First-principles data

formula & symmetry & case & theory & theoretical electronic band gap [eV] & measured \\
\hline
SrGa4O7 & C2/c & +0.8% uniaxial strain along [001] & N12-SX & 4.6 & - \\
MgScIrSi & F-43m & - & LDA & 0.7 & - \\
Ga4Bi3Sb & P-43m & - & r2SCAN & 0.0 & - \\
KNaMgSiS4 & I222 & - & DD-r²SCANH & 5.6 & - \\
Ba2YAu5S6 & C2/m & on the lattice of Ba2YAg5S6 & HSE06 & 1.4 & - \\
NbRuIrCo & Pmmm & +1.6% biaxial strain in the (001) plane, other dimensions held & rMS-RPBEl & 0.0 & - \\
Cu2Ni2AsP & P4mm & - & AM05 & 0.0 & - \\
AgAlSe2 & P3m1 & on the lattice of AgAlS2 & HSE03 & 1.7 & unstrained AgAlSe2 (chalcopyrite, I-42d): band gap = 2.55 eV \\